First-principles data

Q: What does r²SCAN give for a Ga atom (bonded to 4 O; 3.85 Å from the defect) at an O vacancy (charge 0; the missing O was bonded to 2 In and 1 Zn; nearest metals Zn at 1.6 Å, In at 1.9 Å, In at 1.9 Å, Ga at 3.3 Å and Zn at 3.6 Å) in melt-quenched amorphous InGaZnO4 (quench rate 3 K/ps) (remark: not checked against measurements; a learned potential made the glass; with the core hole its sign may differ)?
A: The initial-state Ga 1s core-level shift (CLS) from the mean Ga binding energy in the defect-free film is 0.27 eV and the initial-state Ga 1s core-level shift (CLS) from the same atom's binding energy in the pristine structure is 0.04 eV.